Calculated properties

Crystal & Symmetry & Functional & Shear modulus [GPa] & Modulus of elasticity [GPa] \\
\hline
Fe$_{6}$HfGe$_{6}$ & P6/mmm & r2SCAN meta-GGA & 88 & 220 \\